Simulation summary

Mn<sub>3</sub>NiP<sub>2</sub> (#26) by r2SCAN → elastic constant (C44) 73.4 GPa, elastic constant (C55) 60.7 GPa, elastic constant (C66) 71.4 GPa
Ga<sub>9</sub>O<sub>2</sub>S<sub>13</sub>Tl<sub>3</sub> (#174) by r2SCAN → gap slope with pressure 73.8 meV/GPa, computed gap slope with log volume -2.87 eV, computed least direct gap slope with log volume -2.40 eV, hydrostatic bulk modulus 39.0 GPa
AlCoLi<sub>2</sub>O<sub>4</sub> (#12) by r²SCAN+U → field gradient Vzz (Li) 0.02 ×10²¹ V/m², field gradient's asymmetry (Li) 0.15, quadrupole coupling size (Li) 0.019 MHz, highest NQR line (Li) 0.010 MHz, field gradient Vzz (Co) -1.26 ×10²¹ V/m², field gradient's asymmetry (Co) 0.39
NiPtSi (#62) by r2SCAN → width of hyperbolic range 0.00 eV, mean interband ε2 from 800 to 2500 nm 34